DFT results

Ba₃Ga₂Sb₄ (C2/m) by r2SCAN+rVV10 → states at the Fermi level 0.15 per eV per atom
Lu₃NiGa₅ (P6̄2m) by r2SCAN → states at the Fermi level 0.23 per eV per atom
TiCu₄ZnGa₂ (P4/mmm) by r2SCAN → states at the Fermi level 0.32 per eV per atom
La₈CoIrPd₂ (P2/m) by r2SCAN → states at the Fermi level 0.78 per eV per atom